Task: estimate the HSE06 + transition-state theory with r2SCAN prefactors result for interstitial H in amorphous Ga-Sn oxide (Ga:Sn = 1:1) (mean over sites) (remark: a learned potential made the glass; not checked against measurements; only 5 of 12 sites gave a value).
Answer: common logarithm of the jump frequency in s⁻¹, lowest-barrier step from H on a metal to a hydroxyl group, charge -1, 100 °C 4.5, common logarithm of the jump frequency in s⁻¹, lowest-barrier step from H on a metal to a hydroxyl group, charge -1, 250 °C 7.0 and common logarithm of the jump frequency in s⁻¹, lowest-barrier step from H on a metal to a hydroxyl group, charge -1, 400 °C 8.4

Task: estimate the r2SCAN + transition-state theory result for oxygen interstitial defect in amorphous In-Ga-Zn oxide of metal composition In:Ga:Zn = 2:1:2 (average over sites) (remark: a learned potential made the glass; not checked against measurements; it may sooner change its charge at some sites; a lower hop is often missed).
Answer: log₁₀ of the minimum-barrier hop rate (per s) of the spare O²⁻ ion, charge -2, at 100 °C 4.5, log₁₀ of the minimum-barrier hop rate (per s) of the spare O²⁻ ion, charge -2, at 250 °C 6.9 and log₁₀ of the minimum-barrier hop rate (per s) of the spare O²⁻ ion, charge -2, at 400 °C 8.2

Task: estimate the HSE06 (relaxed in HSE06) + transition-state theory with r2SCAN prefactors result for a substitutional H on an O site in amorphous tin zinc oxide (Sn/Zn = 1/2) (average over sites) (remark: a learned potential made the glass; not checked against measurements).
Answer: common logarithm of the jump frequency in s⁻¹, lowest-barrier step from H on a metal to a hydroxyl group, charge +1, 100 °C 0.8, common logarithm of the jump frequency in s⁻¹, lowest-barrier step from H on a metal to a hydroxyl group, charge +1, 250 °C 4.3 and common logarithm of the jump frequency in s⁻¹, lowest-barrier step from H on a metal to a hydroxyl group, charge +1, 400 °C 6.3

Task: estimate the r2SCAN + transition-state theory result for interstitial H2 in amorphous In-Ga-O (In:Ga = 1:2) (mean of void-adjacent sites) (remark: a learned potential made the glass; not checked against measurements).
Answer: common logarithm of the H2 jump rate over the lowest barrier, per second, 100 °C, charge state 0 -0.6, common logarithm of the H2 jump rate over the lowest barrier, per second, 250 °C, charge state 0 3.1 and common logarithm of the H2 jump rate over the lowest barrier, per second, 400 °C, charge state 0 5.1

Q: What does HISS + transition-state theory with r2SCAN prefactors give for fluorine interstitial defect in amorphous In-Ga-Zn oxide of metal composition In:Ga:Zn = 2:3:1 (average over sites) (remark: a learned potential made the glass; not checked against measurements; a lower hop is often missed; one hop doesn't show how mobile it is)?
A: The log10 of the lowest-barrier F jump rate, s⁻¹, charge state -1, T = 100 °C is -2.5, the log10 of the lowest-barrier F jump rate, s⁻¹, charge state -1, T = 250 °C is 1.9 and the log10 of the lowest-barrier F jump rate, s⁻¹, charge state -1, T = 400 °C is 4.3.

Q: What does DD-PBE0 + transition-state theory with r2SCAN prefactors give for an O vacancy holding one H in amorphous InGaZnO4 of low density (5.53 g/cm³) (mean over sites) (remark: a learned potential made the glass; not checked against measurements)?
A: The log10(k/s⁻¹) of the lowest-barrier metal-to-metal H hop at 100 °C, q = +1 is -5.3, the log10(k/s⁻¹) of the lowest-barrier metal-to-metal H hop at 250 °C, q = +1 is 0.0 and the log10(k/s⁻¹) of the lowest-barrier metal-to-metal H hop at 400 °C, q = +1 is 3.0.

Task: estimate the HISS + transition-state theory with r2SCAN prefactors result for an O vacancy holding one H in amorphous In-Sb oxide (In:Sb = 5:1) (mean over sites) (remark: a learned potential made the glass; not checked against measurements; in r2SCAN it would probably ionise first at some sites).
Answer: common logarithm of the jump frequency in s⁻¹, lowest-barrier step from H on a metal to a hydroxyl group, charge +1, 100 °C -1.0, common logarithm of the jump frequency in s⁻¹, lowest-barrier step from H on a metal to a hydroxyl group, charge +1, 250 °C 3.0 and common logarithm of the jump frequency in s⁻¹, lowest-barrier step from H on a metal to a hydroxyl group, charge +1, 400 °C 5.3

Q: What does DD-PBE0 + transition-state theory with r2SCAN prefactors give for interstitial H in non-crystalline In-Mg oxide of metal ratio In:Mg = 5:1 (average over sites) (remark: a learned potential made the glass; not checked against measurements; in r2SCAN it would probably ionise first at some sites; leaves out hops that are too fast for the theory, which lowers the mean)?
A: The log10(k/s⁻¹) of the lowest-barrier metal-to-metal H hop at 100 °C, q = -1 is 2.9, the log10(k/s⁻¹) of the lowest-barrier metal-to-metal H hop at 250 °C, q = -1 is 5.7 and the log10(k/s⁻¹) of the lowest-barrier metal-to-metal H hop at 400 °C, q = -1 is 7.3.

Task: estimate the DD-PBE0 + transition-state theory with r2SCAN prefactors result for interstitial H in amorphous Al-Sn-Zn oxide (Al:Sn:Zn = 1:2:4) (mean over sites) (remark: a learned potential made the glass; not checked against measurements).
Answer: log10 k_hop(100 °C) in s⁻¹, minimum-E_a H⁺ transfer to a neighbouring O, defect charge +1 5.4, log10 k_hop(250 °C) in s⁻¹, minimum-E_a H⁺ transfer to a neighbouring O, defect charge +1 7.5 and log10 k_hop(400 °C) in s⁻¹, minimum-E_a H⁺ transfer to a neighbouring O, defect charge +1 8.7